According to transition-state theory on ωB97M-V//r2SCAN+rVV10, H2O adsorbed on a full inhibitor layer of (dimethylamino)dimethyl(octyl)silane (bound by SiMe2(nOct)(NMe2) + H* → SiC10H23* + C2H7N; 2.8 per nm²) on amorphous SiO2 film surface with an areal OH density of 4.1/nm² (1.45 nm² cell) (remark: r2SCAN+rVV10 missed its lab check on layers' densities and losses; one patch of a glass that a learned potential made; the reference surface relaxed to a lower form; the slab has a lower form) has an Ea(molecular desorption, 250 °C) in the Arrhenius rate law of 0.27 eV, a log10 of the molecular desorption rate constant in s⁻¹ at 150 °C of 11.6, a log10 of the molecular desorption rate constant in s⁻¹ at 250 °C of 12.3, a log10 of the molecular desorption rate constant in s⁻¹ at 350 °C of 12.7 and a log10 of the molecular desorption rate constant in s⁻¹ at 450 °C of 13.0.